crystal & symmetry & case & method & result \\
\hline
Ru3Ir & Pmmn & (100) surface, 6.4 Å film & WC & work function 5.30 eV \\
Nb5W2 & I4/mmm & neutral W vacancy, 35-atom cell, W-rich & r2SCAN meta-GGA & formation energy 3.81 eV \\